Calculated properties

BaSrOI2 (C2/m) | HSE06 | calculated VBM–CBM gap 4.46 eV
CaV2O6 (I4/mmm) | r2SCAN+rVV10 | calculated VBM–CBM gap 0.87 eV
Mn4(OH)9F7·H2O (P1) | HSE06 | calculated VBM–CBM gap 2.61 eV
Sr2Ca5Cd2Se3S6 (P-3m1) | HSE06 | calculated VBM–CBM gap 2.13 eV
BeSiAs2 (Pmc21) | HSE06 | calculated VBM–CBM gap 1.20 eV
lithium pentafluorooxotellurate(VI) (LiTeOF5) (P1) | HSE06 | calculated VBM–CBM gap 4.81 eV
Al3O4(OH) (Cc) | HSE06 | calculated VBM–CBM gap 7.91 eV
Bi2CdO4 (C2/m) | HSE06 | calculated VBM–CBM gap 2.70 eV